DFT results

AlAs (I4/mmm) was studied in OFR2, where its average DOS within approximately ±0.4 eV of the Fermi level equals 0.341 states/eV per atom. Within SCAN+rVV10, thallium nickel scandium fluoride (TlNiScF6) (P312) is found to have a V/N of 16.5 Å^3/atom. C13H12Cl2N2OZn (P-1) (at 2 GPa) was studied in MS0 (remark: doubtful), where its hole effective mass (harmonic mean over directions) equals 5.464 m_0. Within hybrid DFT (HSE06), ordered CaMg0.5Hg0.5As2 (I-4m2) (remark: doubtful: it includes the strain energy of another functional's geometry) is found to have a formation energy of -0.70 eV per atom. Within vdW-DF2, Nb2CS2 (R-3m) (+1.6% uniaxial strain along [11-20], other dimensions held) is found to have an average DOS within approximately ±0.2 eV of the Fermi level of 0.347 states/eV per atom. Within GAM, Pb2SeTe (Fd-3m) is found to have an energy relative to the ordered Imma structure of -9.782 meV atom⁻¹. GaAlBSb3 (Cm) was studied in hybrid DFT (HSE06), where its V/N equals 25.0 Å^3/atom. Cu2GaAsSe4 (I-4) was studied in PET-OMat-S+D3(BJ) (machine-learned potential) (remark: without LO-TO splitting), where its top zone-centre optical mode equals 230 cm^-1. Within r²SCAN+D3(BJ), C8H4Br2O2 (C2/c) is found to have a formation energy of -0.13 eV per atom. Within N12, YCrRh6 intermetallic (P4/mmm) (on the lattice of YCrPt6) is found to have a total magnetic moment per atom of 0.00 μ_B/atom. Sc2BiSb (P63/mmc) was studied in r²SCAN-L, where its average DOS within approximately ±0.4 eV of the Fermi level equals 0.256 states/eV per atom. Within DFT (r2SCAN), CdSnCl6 (R-3) is found to have an incompressibility of 28 GPa.